A neutral vacancy on the Se sublattice (V_Se) (4-fold site) in a sheet of HfSe3 (cell size N_atoms = 32) was studied in GGA-PBEsol (remark: doubtful), where its work function Φ equals 5.56 eV.
Substitutional P on the Se site (P_Se) (next to 3 Pd) in a sheet of PdSnSe3 (1 in every 12 substituted) was studied in GGA-PBEsol, where its work function Φ equals 5.18 eV.
Within r2SCAN meta-GGA, Hf2ZrNbN4(11-20) in R-3m, No. 166 (6.3 Å thick film) is found to have a work function Φ of 3.08 eV.
Within r2SCAN meta-GGA, substitutional vanadium on the Zr site in a sheet of ZrS2 (6.25% V substitution) (remark: doubtful: the run may have ended in a false, metastable or unconverged electronic or spin state) is found to have a work function Φ of 6.40 eV.
Within HSE06 hybrid DFT, the (100) surface of Pt4Zn3Ga in I4/mmm (8.0 Å film) is found to have a work function Φ of 4.66 eV.
Within rMS-RPBEl, Ti5CN4(110) in I4/mmm, No. 139 (8.4 Å thick film) is found to have a work function Φ of 2.67 eV.
Within DFT-LDA, substitutional vanadium on the Fe site in a sheet of Fe2NiTe2 (1 in every 8 substituted) is found to have a work function Φ of 4.28 eV.
Within HISS, V5Al3(100) in I4/mmm, No. 139 (7.3 Å thick film) is found to have a work function Φ of 4.45 eV.
Within r2SCAN meta-GGA, the (11-20) surface of Ru3Rh3Co2 in R-3m (5.3 Å film) (remark: doubtful) is found to have a work function Φ of 4.47 eV.
Ti2Nb3N5(001) in C2/m, No. 12 (14.5 Å thick film) was studied in r2SCAN meta-GGA, where its work function Φ equals 3.17 eV.
Sc3Ir2Co(10-10) in P-3m1, No. 164 (3.9 Å thick film) was studied in r2SCAN meta-GGA (remark: doubtful), where its work function Φ equals 2.44 eV.
β-MoB(100) in Cmcm, No. 63 (6.3 Å thick film) was studied in r2SCAN+SOC, where its work function Φ equals 4.36 eV.
BaMnPF(100) in P4/nmm, No. 129 (3.9 Å thick film) was studied in r2SCAN+rVV10, where its work function Φ equals 2.78 eV.
A (100) film of PtTe5 (about 10 Å thick, with S for the outermost Te) was studied in mTASK, where its work function Φ equals 5.64 eV.
LaCoIrGe2(100) in I-4m2, No. 119 (8.2 Å thick film) was studied in GAM, where its work function Φ equals 3.81 eV.
The (110) surface of La2ScZn in P4mm (5.0 Å film) was studied in r2SCAN+SOC, where its work function Φ equals 3.01 eV.